Calculated properties

Task: estimate the r2SCAN+U result for CsMo$_{3}$O$_{9}$ (C2/m).
Answer: distance to the next valence band of its spin 1.92 eV